Relaxed structures from a DFT study of these cases:
- C on O's site with added H near the interface of amorphous HfO2 on amorphous In2O3
- C on O's site near the interface of amorphous HfO2 on amorphous In2O3

They can include metastable forms and reference structures, such as a clean host or a free molecule. Learned potentials proposed many of the starting structures, and made any amorphous part.

A periodic cell (CHHf40In52O157, charge +7), relaxed in r2SCAN:
251
Lattice="11 0 0 0 11 0 0 0 26.2338" pbc="T T T"
O 7.699 3.695 0.059
O 4.114 6.236 0.323
O 9.556 7.151 0.295
Hf 7.727 8.109 0.308
O 5.763 9.343 0.334
Hf 5.856 5.259 0.351
In 1.978 5.566 0.428
O 1.001 0.772 0.549
In 9.709 0.142 0.645
O 10.78 4.526 0.696
O 7.652 0.88 0.757
O 2.606 3.598 0.812
O 2.76 9.762 1.022
In 4.032 8.128 1.144
In 0.783 2.722 1.343
In 5.683 0.199 1.497
O 6.805 6.822 1.565
O 3.766 1.302 1.676
In 0.061 8.247 1.749
O 8.599 9.36 1.761
O 9.894 1.864 1.931
O 1.974 7.236 1.865
In 7.878 2.668 2.1
O 5.456 4.467 2.156
In 2.153 0.119 2.478
In 10.197 5.051 2.726
O 6.076 1.862 2.778
In 4.207 2.967 2.935
O 1.291 4.79 2.925
O 8.215 4.524 3.093
O 0.43 9.926 3.107
O 4.5 7.365 3.195
O 1.366 1.923 3.313
O 10.429 7.037 3.334
In 6.486 5.901 3.372
O 5.716 10.096 3.41
In 2.615 6.34 3.647
In 7.624 9.131 3.568
In 10.334 1.425 3.983
O 8.277 1.797 4.177
O 10.344 3.544 4.505
O 3.443 4.502 4.494
O 7.828 7.288 4.458
O 2.884 10.497 4.582
In 6.345 0.953 4.726
In 1.437 3.686 4.749
In 4.349 8.899 4.665
O 4.384 2.027 4.874
In 1.063 9.59 5.106
O 6.375 4.938 5.228
In 8.318 3.607 5.316
In 10.057 6.951 5.337
O 2.489 7.797 5.296
O 7.624 10.275 5.292
O 10.677 0.261 5.675
O 0.825 5.674 5.871
In 4.798 3.8 6.09
O 5.376 7.909 6.186
In 3.192 0.918 6.273
O 6.683 2.543 6.292
O 8.982 5.442 6.269
O 1.654 2.416 6.376
In 7.058 6.549 6.36
O 10.725 8.643 6.396
O 5.084 10.908 6.64
In 9.076 10.143 6.715
In 2.469 6.519 7.067
O 8.069 8.205 7.301
O 9.602 2.9 7.42
In 10.682 4.73 7.429
O 4.276 5.456 7.394
In 0.23 1.375 7.509
In 6.189 9.291 7.459
O 1.928 10.801 7.683
O 4.119 2.391 7.768
In 6.044 1.391 7.889
O 7.471 10.848 8.174
O 1.67 4.824 8.271
O 10.166 10.769 8.444
O 7.307 5.474 8.464
O 10.406 6.796 8.53
In 0.271 8.875 8.635
O 2.007 7.564 8.949
In 8.421 3.553 9.135
In 5.341 5.879 9.118
In 8.413 7.19 9.146
In 2.852 3.352 9.161
O 6.05 7.897 9.195
O 1.192 1.947 9.417
O 6.634 2.624 9.396
In 2.377 0.168 9.733
O 10.233 4.411 9.732
In 0.802 5.913 9.885
O 9.357 8.829 10.058
In 8.627 10.945 10.056
O 4.441 4.414 10.285
O 3.74 9.764 10.401
O 0.951 9.717 10.607
O 9.125 2.002 10.681
O 3.535 1.733 10.819
In 5.595 9.059 10.837
O 6.639 10.792 10.817
In 0.104 2.849 11.023
In 5.44 2.643 11.051
O 1.794 4.359 11.075
O 7.299 4.614 11.314
O 7.748 6.812 11.25
O 4.223 6.956 11.306
In 2.47 8.386 11.276
O 0.818 6.998 11.715
C 7.224 5.798 11.835
In 10.341 8.689 11.886
In 3.414 5.097 12.128
H 4.784 7.075 12.093
O 8.884 10.314 12.322
In 8.296 3.051 12.509
O 6.581 1.906 12.558
O 0.912 1.764 12.743
O 10.174 3.92 12.696
In 2.941 1.992 12.855
O 6.607 5.998 12.943
In 6.899 10.931 12.938
O 4.419 3.48 13.007
O 5.973 8.945 12.992
In 10.969 5.697 13.228
O 3.097 8.7 13.296
O 9.564 7.275 13.46
In 7.62 7.827 13.746
O 0.257 9.266 13.702
O 9.272 1.824 13.971
In 9.949 10.875 14.026
O 1.488 4.205 14.074
O 4.008 5.93 14.086
O 3.652 0.732 14.307
O 7.24 3.796 14.338
In 2.107 10.203 14.493
Hf 0.184 2.685 14.598
Hf 4.372 8.043 14.723
Hf 5.306 4.178 14.839
O 0.631 6.477 15.032
O 8.767 9.271 15.023
O 6.981 0.455 15.067
O 0.585 0.585 15.155
O 6.295 7.746 15.388
Hf 2.368 5.487 15.53
Hf 10.552 8.111 15.537
Hf 7.939 2.36 15.577
O 9.74 3.798 15.575
O 3.525 3.792 15.838
O 3.914 9.657 15.832
O 1.343 8.91 15.938
Hf 4.836 0.55 16.063
O 5.84 2.559 16.173
O 3.355 7.158 16.253
O 9.279 1.006 16.445
O 9.006 6.668 16.407
O 0.92 2.49 16.543
O 5.871 5.292 16.527
Hf 8.121 10.382 16.692
Hf 7.042 7.069 17.141
Hf 9.343 4.795 17.235
O 10.158 9.739 17.161
O 6.048 10.377 17.209
O 1.747 5.041 17.332
Hf 0.204 0.699 17.434
O 3.567 1.107 17.441
O 8.019 3.241 17.435
Hf 2.551 3.118 17.633
Hf 2.372 8.432 17.586
O 0.492 7.431 17.889
O 8.032 8.657 17.893
Hf 6.226 3.971 18.004
O 1.549 10.256 18.194
O 7.636 5.533 18.366
O 4.403 3.348 18.532
O 10.578 4.454 18.698
O 7.973 10.972 18.722
O 1.555 1.724 18.908
O 6.003 7.657 18.909
Hf 10.037 8.557 18.927
O 10.142 1.516 19.025
O 2.854 6.784 19.102
O 3.698 9.23 19.101
Hf 6.381 9.773 19.128
Hf 1.09 5.818 19.284
Hf 2.987 0.251 19.411
O 2.147 4.003 19.59
O 5.075 0.145 19.795
O 8.963 7.218 19.921
Hf 0.211 2.946 20.118
O 6.023 4.521 20.079
Hf 7.106 6.392 20.346
O 10.264 9.969 20.271
Hf 8.873 0.682 20.413
O 0.399 7.579 20.449
Hf 4.089 3.639 20.531
Hf 3.872 7.749 20.462
O 7.187 1.878 20.71
O 3.554 1.74 20.891
O 0.258 4.946 21.098
O 7.111 10.181 21.064
O 1.88 10.752 21.145
O 8.465 5.098 21.243
O 9.58 2.504 21.347
O 5.45 7.042 21.349
Hf 5.645 0.84 21.637
Hf 0.745 9.181 21.743
O 3.217 4.852 21.848
Hf 9.864 6.528 21.847
O 1.058 2.501 21.949
Hf 7.441 3.538 21.907
O 2.633 8.134 21.914
O 7.794 7.504 22.092
O 5.343 2.885 22.194
O 9.25 0.171 22.406
O 9.954 8.525 22.631
O 4.223 10.888 22.704
Hf 2.475 1.107 22.779
Hf 8.049 9.57 22.892
Hf 1.319 4.434 22.952
O 6.358 4.974 22.974
O 0.714 6.492 23.027
Hf 10.203 1.793 23.317
Hf 6.325 6.952 23.427
O 6.743 0.446 23.533
O 8.211 2.951 23.635
Hf 4.394 4.461 23.573
O 6.137 8.962 23.611
O 2.963 2.887 23.698
O 4.406 6.543 23.728
O 0.784 0.59 23.773
O 1.091 9.033 23.82
O 9.353 6.205 23.917
Hf 2.507 7.331 23.932
O 10.835 3.651 24.078
O 2.484 5.231 24.445
Hf 4.962 10.307 24.563
Hf 10.413 7.853 24.7
O 3.118 0.515 24.809
O 8.548 8.986 24.819
O 3.442 8.923 24.91
O 9.302 1.167 25.059
Hf 7.356 1.79 25.128
In 9.367 4.663 25.321
O 6.868 6.584 25.332
O 5.101 3.79 25.354
Hf 1.715 10.214 25.486
O 1.196 7.215 25.575
O 5.456 1.033 25.683
In 3.645 2.248 25.869
O 10.865 9.474 26.229

A periodic cell (CHHf40In52O157, charge +7), relaxed in r2SCAN:
251
Lattice="11 0 0 0 11 0 0 0 26.2338" pbc="T T T"
O 7.663 3.7 0.053
Hf 5.819 5.282 0.316
O 4.076 6.262 0.312
O 9.542 7.186 0.324
Hf 7.706 8.129 0.279
O 5.754 9.372 0.33
In 1.946 5.58 0.422
O 0.966 0.798 0.553
In 9.7 0.162 0.651
O 10.72 4.539 0.691
O 7.625 0.892 0.758
O 2.566 3.615 0.82
O 2.744 9.804 1.032
In 3.997 8.161 1.103
In 0.733 2.752 1.349
In 5.631 0.243 1.483
O 6.747 6.858 1.518
O 3.716 1.334 1.674
O 8.611 9.389 1.729
O 1.913 7.269 1.843
In 10.986 8.274 1.774
O 9.852 1.887 1.951
In 7.84 2.702 2.076
O 5.394 4.5 2.126
In 2.092 0.158 2.477
In 10.144 5.113 2.708
O 6.032 1.911 2.759
In 4.152 3.006 2.918
O 1.235 4.825 2.919
O 8.149 4.584 3.081
O 0.387 9.949 3.11
O 4.453 7.418 3.187
O 1.306 1.968 3.325
In 6.393 5.957 3.304
O 10.4 7.066 3.406
O 5.671 10.162 3.397
In 7.607 9.255 3.515
In 2.551 6.394 3.624
In 10.272 1.499 4.023
O 8.218 1.889 4.173
O 7.757 7.381 4.344
O 10.274 3.634 4.527
O 3.373 4.576 4.508
In 4.266 8.99 4.614
O 2.821 10.565 4.59
In 6.301 1.025 4.722
In 1.38 3.733 4.75
O 4.349 2.107 4.865
In 0.999 9.631 5.116
In 8.221 3.737 5.238
O 6.273 5.097 5.209
O 7.643 10.376 5.232
O 2.41 7.834 5.266
In 9.987 6.959 5.411
O 10.64 0.305 5.688
O 0.725 5.696 5.915
In 4.735 3.897 6.091
In 6.861 6.845 6.15
O 5.235 8.144 6.233
In 3.172 0.994 6.281
O 6.642 2.693 6.272
O 1.609 2.459 6.366
O 8.792 5.499 6.365
O 10.659 8.677 6.422
O 5.093 0.033 6.645
In 9.02 10.2 6.723
In 2.407 6.557 7.042
O 7.978 8.241 7.272
O 4.299 5.625 7.352
O 9.623 2.901 7.514
In 10.656 4.724 7.481
In 0.246 1.381 7.553
In 6.081 9.407 7.624
H 7.735 5.232 7.705
O 1.942 10.866 7.685
O 4.117 2.506 7.759
In 6.051 1.511 7.861
O 7.458 10.91 8.174
O 1.699 4.832 8.278
O 10.339 6.718 8.532
O 10.138 10.783 8.454
O 7.374 5.317 8.622
In 0.221 8.892 8.65
O 1.923 7.591 8.879
In 8.374 7.232 9.139
In 2.864 3.362 9.244
In 5.17 6.025 9.175
O 6.156 7.888 9.188
In 8.536 3.399 9.315
O 1.226 1.943 9.455
O 6.745 2.457 9.5
In 2.427 0.164 9.762
O 10.313 4.359 9.837
In 0.821 5.894 9.899
O 9.404 8.808 10.047
In 8.597 10.904 10.093
O 4.561 4.356 10.239
O 3.826 9.724 10.249
O 0.991 9.712 10.602
O 9.21 1.919 10.778
O 3.541 1.743 10.872
O 6.661 10.525 10.862
O 4.215 6.974 11.003
In 5.536 8.811 11.001
In 5.464 2.597 11.089
In 0.187 2.817 11.104
O 1.919 4.395 11.138
O 7.701 6.782 11.223
In 2.526 8.343 11.153
O 7.391 4.559 11.347
O 0.827 7 11.691
C 7.273 5.747 11.851
In 10.39 8.673 11.896
In 3.651 5.242 12.055
O 8.937 10.278 12.336
O 6.643 1.815 12.538
In 8.333 3.007 12.575
O 0.947 1.718 12.788
O 10.221 3.881 12.759
In 2.945 2.142 12.925
In 6.929 10.847 12.948
O 4.512 3.531 12.985
O 6.711 5.927 12.988
O 6.002 8.884 13.121
In 0.054 5.667 13.207
O 3.146 8.694 13.203
O 9.617 7.235 13.452
O 0.3 9.239 13.716
In 7.676 7.748 13.811
O 9.301 1.781 14.016
In 9.989 10.842 14.043
O 1.532 4.135 14.119
O 4.068 5.918 14.098
O 3.658 0.788 14.311
O 7.27 3.728 14.363
In 2.159 10.195 14.446
Hf 0.2 2.653 14.638
Hf 4.43 8.025 14.631
Hf 5.352 4.162 14.855
O 0.693 6.454 15.016
O 8.809 9.23 15.036
O 7.009 0.417 15.084
O 0.616 0.551 15.186
O 6.321 7.686 15.42
Hf 2.427 5.471 15.526
Hf 10.61 8.084 15.538
Hf 7.964 2.31 15.622
O 9.748 3.757 15.609
O 3.972 9.652 15.731
O 3.573 3.762 15.84
O 1.389 8.91 15.932
Hf 4.856 0.527 16.045
O 5.872 2.528 16.205
O 3.394 7.163 16.227
O 9.026 6.64 16.417
O 9.303 0.958 16.474
O 5.907 5.255 16.55
O 0.933 2.464 16.575
Hf 8.139 10.336 16.7
Hf 7.059 7.039 17.161
O 10.184 9.698 17.17
O 6.056 10.328 17.204
Hf 9.354 4.769 17.251
O 1.8 5.02 17.33
Hf 0.234 0.653 17.439
O 3.579 1.066 17.436
O 8.046 3.201 17.478
Hf 2.577 3.088 17.629
Hf 2.403 8.394 17.572
O 0.522 7.398 17.872
O 8.052 8.629 17.92
Hf 6.249 3.929 18.022
O 1.57 10.212 18.214
O 7.653 5.499 18.389
O 4.423 3.307 18.546
O 10.61 4.428 18.693
O 7.967 10.959 18.722
O 1.579 1.694 18.917
O 6.017 7.63 18.926
Hf 10.061 8.523 18.925
O 10.164 1.482 19.034
O 2.879 6.758 19.105
O 3.741 9.206 19.09
Hf 6.374 9.753 19.12
Hf 1.115 5.791 19.277
Hf 3.003 0.226 19.405
O 2.163 3.974 19.589
O 5.085 0.141 19.79
O 8.992 7.177 19.927
Hf 0.225 2.918 20.112
O 6.038 4.492 20.099
Hf 7.122 6.368 20.347
O 10.262 9.94 20.272
Hf 8.877 0.664 20.405
O 0.423 7.561 20.438
Hf 4.095 3.615 20.533
Hf 3.89 7.73 20.459
O 7.191 1.861 20.717
O 3.563 1.718 20.902
O 0.267 4.926 21.092
O 7.102 10.166 21.068
O 1.884 10.734 21.149
O 9.584 2.489 21.345
O 8.473 5.081 21.267
O 5.455 7.001 21.353
Hf 5.644 0.825 21.634
Hf 0.755 9.16 21.734
O 3.217 4.835 21.844
Hf 9.881 6.512 21.844
O 1.06 2.48 21.95
Hf 7.439 3.523 21.909
O 2.651 8.123 21.913
O 7.798 7.498 22.086
O 5.344 2.869 22.205
O 9.248 0.158 22.405
O 9.961 8.511 22.629
O 4.223 10.87 22.707
Hf 2.474 1.089 22.776
Hf 1.321 4.42 22.945
Hf 8.05 9.556 22.878
O 6.361 4.956 22.994
O 0.728 6.483 23.006
Hf 10.204 1.78 23.311
Hf 6.319 6.945 23.407
O 6.74 0.439 23.542
O 8.217 2.958 23.648
Hf 4.391 4.451 23.562
O 6.136 8.954 23.619
O 2.955 2.876 23.698
O 4.405 6.533 23.731
O 0.781 0.581 23.783
O 1.097 9.028 23.816
O 9.367 6.204 23.927
Hf 2.506 7.321 23.927
O 10.838 3.637 24.074
O 2.479 5.223 24.44
Hf 4.957 10.307 24.566
Hf 10.409 7.858 24.704
O 3.109 0.509 24.807
O 8.547 8.99 24.809
O 3.435 8.914 24.937
O 9.293 1.167 25.062
Hf 7.343 1.778 25.121
In 9.336 4.626 25.281
O 6.874 6.585 25.312
O 5.059 3.8 25.361
Hf 1.697 10.219 25.483
O 1.18 7.204 25.554
O 5.429 1.052 25.674
In 3.6 2.261 25.859
O 10.86 9.486 26.224

A periodic cell (CHf40In52O157, charge +6), relaxed in r2SCAN:
250
Lattice="11 0 0 0 11 0 0 0 26.2338" pbc="T T T"
O 10.864 9.474 -0.002
O 7.688 3.688 0.057
O 4.097 6.251 0.333
O 9.55 7.158 0.302
Hf 7.721 8.113 0.309
O 5.762 9.353 0.334
Hf 5.837 5.271 0.36
In 1.962 5.577 0.444
O 0.992 0.778 0.552
In 9.708 0.145 0.656
O 10.758 4.529 0.702
O 7.646 0.881 0.765
O 2.583 3.606 0.806
O 2.766 9.785 1.027
In 4.023 8.142 1.158
In 0.766 2.73 1.35
In 5.669 0.213 1.504
O 6.783 6.841 1.569
O 3.754 1.323 1.684
In 0.031 8.264 1.772
O 8.604 9.359 1.763
O 9.881 1.866 1.941
O 1.952 7.26 1.867
In 7.869 2.683 2.109
O 5.437 4.486 2.165
In 2.142 0.134 2.491
In 10.181 5.071 2.737
O 6.064 1.876 2.781
O 1.28 4.817 2.92
In 4.196 2.985 2.953
O 8.195 4.551 3.082
O 0.423 9.94 3.119
O 4.483 7.392 3.206
O 1.351 1.944 3.316
In 6.471 5.923 3.382
O 10.404 7.053 3.356
O 5.703 10.109 3.407
In 7.611 9.145 3.569
In 2.595 6.371 3.656
In 10.317 1.452 4.003
O 8.261 1.845 4.184
O 10.326 3.576 4.497
O 3.421 4.534 4.509
O 7.794 7.308 4.471
O 2.873 10.524 4.586
In 6.334 0.978 4.74
In 4.338 8.929 4.685
In 1.417 3.718 4.758
O 4.373 2.063 4.885
In 1.053 9.62 5.13
O 6.346 4.966 5.235
O 7.659 10.332 5.248
In 8.299 3.637 5.336
O 2.47 7.823 5.295
In 10.007 6.981 5.362
O 10.665 0.286 5.685
O 0.792 5.693 5.88
In 4.773 3.841 6.12
O 5.363 7.962 6.21
In 3.182 0.952 6.287
O 6.666 2.578 6.302
O 8.944 5.461 6.282
O 1.628 2.436 6.367
In 7.009 6.567 6.396
O 10.71 8.662 6.406
O 5.091 10.935 6.617
In 9.052 10.166 6.723
In 2.436 6.53 7.064
O 8.064 8.228 7.281
O 9.581 2.93 7.44
O 4.265 5.523 7.399
In 0.223 1.395 7.534
In 10.655 4.755 7.451
In 6.161 9.321 7.527
O 1.927 10.852 7.682
O 4.108 2.424 7.776
In 6.029 1.418 7.888
O 7.463 10.878 8.167
O 1.661 4.819 8.285
O 7.24 5.485 8.494
O 10.356 6.761 8.542
O 10.146 10.787 8.451
In 0.209 8.874 8.649
O 1.937 7.583 8.898
In 2.851 3.364 9.219
In 8.389 3.589 9.17
In 5.247 5.997 9.179
In 8.361 7.21 9.157
O 6.136 7.949 9.193
O 1.188 1.96 9.435
O 6.687 2.512 9.462
In 2.382 0.176 9.757
O 10.232 4.397 9.778
In 0.794 5.897 9.899
O 9.368 8.825 10.053
In 8.58 10.939 10.07
O 4.508 4.352 10.245
O 3.783 9.773 10.304
O 0.966 9.708 10.596
O 9.131 1.99 10.705
O 3.495 1.755 10.867
O 6.629 10.605 10.855
In 0.103 2.844 11.047
O 4.221 6.988 11.007
In 5.519 8.869 10.965
In 5.424 2.593 11.069
O 1.863 4.408 11.144
In 2.516 8.335 11.132
O 7.331 4.606 11.33
O 7.717 6.819 11.284
O 0.799 7.015 11.691
C 7.242 5.78 11.87
In 10.373 8.696 11.88
In 3.62 5.259 12.03
O 8.911 10.307 12.328
In 8.3 3.023 12.513
O 6.592 1.855 12.551
O 10.18 3.913 12.732
O 0.886 1.752 12.759
In 2.889 2.17 12.903
In 6.905 10.883 12.934
O 4.464 3.55 12.985
O 6.666 5.946 13.004
O 5.979 8.918 13.101
In 0.033 5.684 13.199
O 3.114 8.697 13.204
O 9.607 7.264 13.48
O 0.277 9.266 13.705
In 7.655 7.784 13.777
O 9.266 1.811 13.99
In 9.968 10.873 14.023
O 1.503 4.152 14.121
O 4.042 5.937 14.094
O 3.615 0.823 14.304
O 7.253 3.757 14.341
In 2.141 10.211 14.431
Hf 0.17 2.674 14.62
Hf 4.415 8.042 14.613
Hf 5.332 4.189 14.825
O 0.677 6.474 15.011
O 8.788 9.261 15.026
O 6.985 0.441 15.076
O 0.594 0.576 15.169
O 6.313 7.714 15.408
Hf 2.411 5.492 15.519
Hf 10.588 8.107 15.51
Hf 7.94 2.339 15.596
O 9.729 3.781 15.602
O 3.969 9.677 15.708
O 3.558 3.79 15.839
O 1.369 8.931 15.923
Hf 4.837 0.549 16.027
O 5.852 2.556 16.185
O 3.376 7.19 16.222
O 9.017 6.658 16.424
O 9.285 0.985 16.458
O 5.89 5.282 16.536
O 0.919 2.482 16.564
Hf 8.123 10.362 16.688
Hf 7.047 7.058 17.147
O 10.167 9.719 17.164
O 6.043 10.365 17.206
Hf 9.34 4.784 17.251
O 1.785 5.041 17.33
Hf 0.217 0.675 17.427
O 3.571 1.083 17.432
O 8.024 3.221 17.463
Hf 2.564 3.109 17.62
Hf 2.378 8.41 17.565
O 0.516 7.417 17.884
O 8.034 8.65 17.909
Hf 6.228 3.952 18.002
O 1.555 10.237 18.2
O 7.635 5.517 18.382
O 4.409 3.32 18.543
O 10.598 4.443 18.696
O 7.97 10.971 18.721
O 1.57 1.712 18.911
O 6.004 7.649 18.927
Hf 10.046 8.539 18.918
O 10.157 1.497 19.03
O 2.876 6.765 19.112
O 3.713 9.22 19.078
Hf 6.377 9.769 19.115
Hf 1.109 5.804 19.28
Hf 2.993 0.24 19.397
O 2.155 3.99 19.589
O 5.074 0.137 19.801
O 8.975 7.196 19.923
Hf 0.222 2.931 20.113
O 6.027 4.503 20.091
Hf 7.109 6.378 20.347
O 10.26 9.949 20.269
Hf 8.878 0.67 20.408
O 0.409 7.566 20.445
Hf 4.092 3.624 20.534
Hf 3.891 7.748 20.452
O 7.19 1.865 20.72
O 3.558 1.727 20.9
O 0.264 4.935 21.097
O 7.107 10.171 21.067
O 1.882 10.74 21.146
O 9.585 2.494 21.345
O 8.466 5.088 21.257
O 5.448 7.011 21.358
Hf 5.645 0.827 21.639
Hf 0.753 9.166 21.737
Hf 9.871 6.519 21.843
Hf 7.438 3.527 21.91
O 3.216 4.834 21.854
O 2.647 8.124 21.909
O 1.061 2.49 21.951
O 7.794 7.498 22.092
O 5.344 2.873 22.205
O 9.251 0.162 22.407
O 9.958 8.516 22.63
O 4.224 10.877 22.712
Hf 2.477 1.097 22.78
Hf 8.047 9.562 22.887
Hf 1.32 4.427 22.952
O 6.361 4.958 22.994
O 0.719 6.488 23.02
Hf 10.204 1.785 23.315
Hf 6.327 6.941 23.427
O 6.744 0.433 23.543
O 8.213 2.94 23.638
Hf 4.392 4.453 23.577
O 6.135 8.951 23.616
O 2.961 2.877 23.705
O 4.409 6.535 23.738
O 0.785 0.586 23.78
O 1.095 9.029 23.818
O 9.357 6.201 23.922
Hf 2.509 7.325 23.932
O 10.834 3.644 24.078
O 2.482 5.227 24.445
Hf 4.964 10.302 24.573
Hf 10.411 7.853 24.703
O 3.118 0.51 24.814
O 8.546 8.983 24.817
O 3.439 8.918 24.918
O 9.303 1.16 25.064
Hf 7.356 1.781 25.135
In 9.358 4.653 25.318
O 6.867 6.581 25.337
O 5.08 3.801 25.372
Hf 1.712 10.213 25.49
O 1.191 7.208 25.568
O 5.45 1.039 25.686
In 3.63 2.25 25.875

A periodic cell (CHf40In52O157, charge +6), relaxed in HSE06:
250
Lattice="11 0 0 0 11 0 0 0 26.2338" pbc="T T T"
O 7.702 3.672 0.05
O 10.864 9.465 0.02
O 4.091 6.255 0.336
O 9.544 7.169 0.318
Hf 7.721 8.106 0.318
O 5.734 9.358 0.346
Hf 5.823 5.276 0.36
In 1.971 5.565 0.427
O 0.986 0.767 0.559
In 9.696 0.129 0.655
O 10.739 4.5 0.725
O 7.647 0.877 0.764
O 2.532 3.592 0.75
O 2.759 9.786 1.031
In 4.006 8.145 1.155
In 0.756 2.706 1.346
In 5.677 0.211 1.511
O 6.778 6.823 1.565
O 3.762 1.341 1.708
In 0.062 8.245 1.775
O 8.56 9.368 1.768
O 1.949 7.225 1.853
O 9.882 1.825 1.955
In 7.894 2.668 2.103
O 5.44 4.488 2.172
In 2.142 0.134 2.489
In 10.209 5.059 2.743
O 6.097 1.865 2.78
O 1.299 4.817 2.944
In 4.25 2.972 2.981
O 8.225 4.531 3.07
O 0.47 9.895 3.121
O 4.455 7.427 3.185
O 1.336 1.931 3.307
O 10.4 7.036 3.346
In 6.539 5.894 3.368
O 5.712 10.124 3.423
In 2.623 6.361 3.644
In 7.601 9.153 3.58
In 10.322 1.472 4.024
O 8.278 1.875 4.195
O 10.344 3.585 4.502
O 3.438 4.518 4.506
O 7.799 7.317 4.452
O 2.884 10.521 4.611
In 6.37 0.991 4.743
In 4.336 8.926 4.673
In 1.435 3.713 4.756
O 4.419 2.065 4.898
In 1.067 9.62 5.128
O 6.362 4.995 5.237
O 7.702 10.36 5.23
In 8.316 3.658 5.335
O 2.477 7.802 5.287
In 10.059 6.969 5.351
O 10.682 0.285 5.681
O 0.799 5.686 5.898
In 4.793 3.867 6.119
O 5.407 8.014 6.185
In 3.215 0.968 6.293
O 1.642 2.423 6.346
O 6.691 2.605 6.293
O 8.963 5.479 6.266
In 7.034 6.605 6.373
O 10.718 8.66 6.389
In 9.07 10.169 6.718
O 5.115 10.967 6.664
In 2.428 6.534 7.065
O 8.064 8.251 7.294
O 4.263 5.554 7.387
In 0.256 1.39 7.534
O 9.619 2.943 7.457
In 10.661 4.769 7.46
In 6.175 9.344 7.538
O 1.973 10.898 7.693
O 4.135 2.475 7.763
In 6.059 1.453 7.874
O 7.487 10.901 8.159
O 1.663 4.823 8.291
O 10.172 10.773 8.435
O 7.244 5.511 8.481
O 10.346 6.758 8.557
In 0.19 8.854 8.666
O 1.914 7.587 8.876
In 2.858 3.371 9.211
In 8.419 3.587 9.174
In 5.253 6.006 9.156
In 8.357 7.219 9.152
O 6.105 7.963 9.184
O 1.206 1.964 9.446
O 6.706 2.539 9.447
In 2.384 0.169 9.756
O 10.243 4.403 9.785
In 0.802 5.902 9.9
O 9.369 8.828 10.057
In 8.59 10.939 10.058
O 4.518 4.373 10.232
O 3.762 9.787 10.378
O 0.967 9.697 10.594
O 9.152 1.987 10.697
O 3.531 1.756 10.84
O 6.66 10.563 10.845
In 5.44 2.628 11.044
In 0.116 2.861 11.045
O 4.192 6.994 11.012
In 5.506 8.867 10.961
O 1.879 4.423 11.124
In 2.502 8.341 11.173
O 7.359 4.611 11.331
O 7.716 6.816 11.255
O 0.776 7.014 11.69
C 7.264 5.785 11.856
In 10.364 8.705 11.886
In 3.62 5.256 12.02
O 8.921 10.32 12.333
O 6.607 1.846 12.493
In 8.307 3.016 12.506
O 10.174 3.925 12.723
O 0.923 1.801 12.752
In 2.931 2.117 12.864
In 6.913 10.882 12.911
O 4.449 3.546 12.973
O 6.705 5.956 12.99
O 5.982 8.923 13.092
In 0.007 5.698 13.21
O 3.093 8.699 13.23
O 9.587 7.279 13.473
O 0.262 9.276 13.709
In 7.641 7.789 13.783
O 9.27 1.813 13.983
In 9.953 10.874 14.037
O 1.461 4.196 14.136
O 4.033 5.931 14.09
O 3.606 0.809 14.303
O 7.223 3.732 14.32
In 2.131 10.208 14.452
Hf 0.171 2.683 14.608
Hf 4.405 8.04 14.619
Hf 5.312 4.181 14.824
O 0.657 6.494 15.013
O 8.777 9.267 15.027
O 6.977 0.443 15.06
O 0.586 0.579 15.152
O 6.307 7.71 15.405
Hf 2.391 5.497 15.516
Hf 10.575 8.119 15.505
Hf 7.935 2.341 15.584
O 9.711 3.772 15.598
O 3.975 9.68 15.707
O 3.543 3.797 15.836
O 1.352 8.94 15.93
Hf 4.834 0.545 16.03
O 5.842 2.556 16.182
O 3.355 7.2 16.215
O 9.002 6.648 16.428
O 9.274 0.981 16.451
O 5.888 5.275 16.526
O 0.913 2.477 16.555
Hf 8.118 10.362 16.688
Hf 7.039 7.049 17.145
Hf 9.328 4.775 17.248
O 10.153 9.716 17.17
O 6.05 10.383 17.216
O 1.773 5.039 17.328
Hf 0.206 0.677 17.423
O 3.57 1.082 17.435
O 8.008 3.222 17.45
Hf 2.553 3.106 17.616
Hf 2.354 8.406 17.573
O 0.501 7.419 17.9
O 8.021 8.646 17.899
Hf 6.215 3.949 17.995
O 1.542 10.242 18.194
O 7.62 5.51 18.379
O 4.397 3.326 18.541
O 10.586 4.438 18.694
O 7.981 10.951 18.729
O 1.561 1.71 18.901
O 6.003 7.653 18.927
Hf 10.029 8.535 18.927
O 10.154 1.485 19.035
O 2.857 6.762 19.12
O 3.669 9.206 19.08
Hf 6.391 9.763 19.118
Hf 1.095 5.796 19.28
Hf 2.979 0.231 19.397
O 2.143 3.983 19.584
O 5.058 0.087 19.826
O 8.951 7.197 19.929
Hf 0.215 2.923 20.11
O 6.016 4.496 20.086
Hf 7.098 6.372 20.35
O 10.255 9.94 20.28
Hf 8.875 0.661 20.419
Hf 4.083 3.613 20.532
O 0.381 7.558 20.452
Hf 3.87 7.747 20.456
O 7.184 1.854 20.73
O 3.555 1.715 20.891
O 0.252 4.923 21.094
O 7.114 10.169 21.072
O 1.874 10.732 21.152
O 9.586 2.472 21.345
O 8.448 5.084 21.264
O 5.438 7.02 21.351
Hf 5.644 0.81 21.645
Hf 0.735 9.161 21.744
O 3.207 4.82 21.849
Hf 7.415 3.523 21.913
Hf 9.857 6.513 21.853
O 2.623 8.124 21.909
O 1.053 2.486 21.951
O 7.783 7.485 22.108
O 5.334 2.865 22.196
O 9.247 0.147 22.414
O 9.944 8.5 22.642
O 4.218 10.887 22.727
Hf 2.474 1.097 22.778
Hf 1.311 4.417 22.945
Hf 8.037 9.553 22.899
O 6.339 4.954 22.993
O 0.713 6.478 23.009
Hf 10.196 1.774 23.316
Hf 6.3 6.94 23.427
O 6.732 0.419 23.552
O 8.201 2.911 23.627
Hf 4.371 4.448 23.578
O 6.127 8.949 23.624
O 2.953 2.876 23.697
O 4.386 6.532 23.728
O 0.787 0.58 23.778
O 1.071 9.018 23.83
O 9.368 6.182 23.944
Hf 2.487 7.322 23.929
O 10.823 3.631 24.076
O 2.472 5.223 24.43
Hf 4.952 10.3 24.584
Hf 10.399 7.843 24.717
O 3.115 0.518 24.826
O 8.54 8.975 24.827
O 3.415 8.925 24.913
O 9.302 1.15 25.07
Hf 7.357 1.771 25.138
In 9.371 4.63 25.325
O 6.842 6.586 25.337
O 5.065 3.803 25.376
Hf 1.702 10.221 25.491
O 1.175 7.179 25.563
O 5.448 1.036 25.698
In 3.635 2.246 25.886
